HSE06 run on alpha-alumina, pair made of La on the Al site and a native O interstitial, charge -1, spin 1/2, about C1 symmetry, nucleus: O with 3 Al at 1.80 to 1.99 Å and 1 O at 1.87 Å, part of the defect, 1.87 Å from the atom with the most spin (remark: this charge is never the stable one) finished: isotropic ¹⁷O hyperfine coupling a = -67.0 MHz, axial ¹⁷O hyperfine coupling b (A∥ = a + 2b) = -77.9 MHz, quadrupole coupling eQVzz/h of ¹⁷O = -4.71 MHz, field-gradient asymmetry η = 0.64, net spin on the atom (in its Voronoi cell) = 0.440 electrons, net s spin on the atom (in its PAW sphere) = 0.011 electrons
r2SCAN run on monoclinic hafnium oxide (P21/c), pair made of N on the O site and Sr on the Hf site, defect charge +3, O site with CN = 3, host d(O–Hf) = 2.04–2.14 Å (remark: such values missed their lab check) finished: initial-state O 1s binding-energy shift from the perfect crystal (one atom 3.2 Å from the defect's centre) = 0.12 eV, initial-state O 1s binding-energy shift from the perfect crystal (one atom 3.3 Å from the defect's centre) = 1.43 eV, initial-state O 1s binding-energy shift from the perfect crystal (one atom 3.6 Å from the defect's centre) = 0.85 eV, initial-state O 1s binding-energy shift from the perfect crystal (one atom 4.2 Å from the defect's centre, the lower in value of 2 sorts there) = 0.48 eV, initial-state O 1s binding-energy shift from the perfect crystal (one atom 4.2 Å from the defect's centre, the higher in value of 2 sorts there) = 0.60 eV, initial-state O 1s binding-energy shift from the perfect crystal (one atom 4.6 Å from the defect's centre) = 1.05 eV
HSE06 run on h-boron nitride (P63/mmc), pair made of a B antisite on the N site and a B antisite on the N site, at the measured lattice, charge -1, spin 1/2, about Cs symmetry, nucleus: B with 2 N at 1.47 to 1.51 Å and 1 B at 1.69 Å, 1.69 Å from the atom with the most spin, mean of 2 alike (remark: in a test radical the isotropic part was over 25% off the all-electron value) finished: principal ¹¹B hyperfine value (smallest in size) = 18.1 MHz, principal ¹¹B hyperfine value (middle in size) = 18.9 MHz, principal ¹¹B hyperfine value (largest in size) = 44.1 MHz, core-polarization part of the isotropic ¹¹B hyperfine coupling = -8.86 MHz
LAK on r2SCAN geometries run on a-InGaZnO (In:Ga:Zn = 2:1:3), O atom (bonded to 1 In and 3 Zn at 1.93 to 2.22 Å), defect-free quenched configuration #5 (remark: such values missed their lab check; a learned potential made the glass) finished: quadrupole coupling C_Q of ¹⁷O = -1.55 MHz
r2SCAN+rVV10 with HSE06 band edges run on AlGaSb2 (P-4m2), Mg interstitial defect, atomically ordered alloy (remark: a lower state may be missing; such peaks were too low in GaN) finished: emission peak if radiative (hole capture at charge +1) = 0.78 eV
HSE06 run on tetragonal perovskite barium titanate, Y on the Ti site (remark: the perfect host is probably unstable at 0 K) finished: distance from the Y atom to its nearest neighbour, O (charge +1) = 2.15 Å, displacement of the Y atom from the lattice site (charge +1) = 0.08 Å
r2SCAN+rVV10 run on bond-switching model of amorphous SiO2 at normal density, reaction Si-O + H2 → Si-H + H-O of one molecule with one Si-O bond, one 1.61 Å bond taken as typical, in a 146° Si–O–Si linkage with 4 O on the attacked Si and 2 Si on the leaving-group O, on reaching the transition state (remark: the glass is a bond-switching model) finished: imaginary wavenumber with the rest of the glass held still = 879 cm-1, distance from the attacked Si to the leaving O = 1.81 Å, distance from the attacked Si to the molecule's attacking H = 1.66 Å, distance from the molecule's attacking H to the transferred H = 1.18 Å, distance from the leaving O to the transferred H = 1.10 Å
r2SCAN ΔSCF on r2SCAN+rVV10 geometries run on bare (001) surface of C54-TiSi2, surface Ti atom (bonded to H and 8 Si, and to Si of the adsorbate; level with the adsorbate-free surface's top heavy atom; one of 2 alike) beside reacted SiH3Cl (split into SiH3 (on Si and Ti) and Cl (on Ti)), at a coverage of 0.64/nm² (remark: its lab check passed, but had no case like this; the thin slab distorts; the surface is metastable, as it has a lower form; other products may be lower) finished: core-level Ti 2p3/2 binding-energy shift (relative to the substrate's own line) = 0.53 eV, initial-state part of the Ti 2p3/2 shift (relative to the substrate's own line) = 0.86 eV, final-state (screening) part of the Ti 2p3/2 shift (relative to the substrate's own line) = -0.33 eV
PBEsol ΔSCF on HSE06 geometries run on nitrided SiO2 on the (0001) and (000-1) faces of 4H-SiC, C atom (bonded to 1 O at 1.43 Å and 3 Si at 1.91 to 1.95 Å; 3.1 Å from the defect's centre; 0.8 Å into the 4H-SiC from the interface at the C face (000-1) of 4H-SiC) at interstitial H (charge +1; 0.1 Å into the amorphous SiO2 from the interface at the C face (000-1) of 4H-SiC) in a stack (remark: atoms' shifts narrowly missed their lab check; one small model of the interface) finished: core-level C 1s binding-energy shift (relative to the same atom without the defect) = 0.52 eV, initial-state part of the C 1s shift (relative to the same atom without the defect) = 0.55 eV, final-state (screening) part of the C 1s shift (relative to the same atom without the defect) = -0.03 eV
LAK on r2SCAN geometries run on Si3Ge (P-4m2) with Ti on 2.08% of the Si sites (7.5×10²⁰ cm⁻³), ordered alloy, periodic array of neutral dopants, site beside 2 Si and 2 Ge, at the undoped r2SCAN lattice, no spin-orbit coupling (remark: the same calculation in HSE06 missed its lab check; other states lie between the host-like edges) finished: calculated change in the band gap on doping (between the host-like band edges) = 0.156 eV
r2SCAN+rVV10 run on rock salt-type AlN:Ga,Y (8.33% Ga, 8.33% Y, relative to all cations), zero stress, one Al40Ga4Y4N48 special quasirandom structure (SQS) (remark: this method missed its lab check) finished: energy relative to the wurtzite phase = 379.6 meV per formula unit
ωB97X-D3(BJ) run on gaseous RuH(CH3)CpBr(CO) (remark: a species has a lower, rearranged form) finished: dipole moment = 5.98 D
ωB97M-V//r2SCAN+rVV10 run on HfF4(100) carrying one additional HfF4 formula unit, reaction Hf* + CO(g) → Hf(CO)* at the added Hf atom (originally bonded to 6 F), cell area 1.52 nm² (remark: not checked against measurements) finished: reaction energy of the ligand's uptake = -0.46 eV
PBEsol run on fully passivated Ge(100)-2×1 with one SH on each dimer atom along one side of the row and one H on each along the other, band of the umbrella of CH3 bonded to N (6 modes per cell) at the reacting site after the step S-H* + Hf(NMe2)4 → S-Hf(NMe2)3* + HNMe2, simulation cell of 1.3 nm² (remark: not checked against measurements; the product may have lower forms; rough, from few k-points) finished: infrared intensity (per cell, summed over both in-plane directions) = 19 km/mol
LAK on r2SCAN geometries run on amorphous gallium zinc oxide with an atomic Ga:Zn ratio of 2:1, H atom (of a hydroxyl; nearest O at 0.974 and 2.15 Å; its O has Ga at 1.94 Å (which has 4 O), Zn at 2.11 Å (4 O), Zn at 2.14 Å (4 O)) at interstitial H (charge +1; as a hydroxyl; nearest metals Ga at 2.4 Å, Zn at 2.5 Å, Zn at 2.6 Å, Ga at 2.8 Å and Ga at 3.1 Å) (remark: such values missed their lab check, which had only other elements; a learned potential made the glass) finished: quadrupole coupling C_Q of ²H = 0.274 MHz, field-gradient asymmetry η = 0.01
LAK ΔSCF on r2SCAN geometries run on amorphous indium zinc oxide with an atomic In:Zn ratio of 2:1, Zn atom (neighbours O at 1.87, 1.98, 2.08 and 2.11 Å; nearest metal Zn at 2.71 Å), defect-free quenched configuration #6 (remark: not checked against measurements; a learned potential made the glass) finished: core-level Zn 2p binding-energy shift (relative to its element's mean in the defect-free film) = 0.25 eV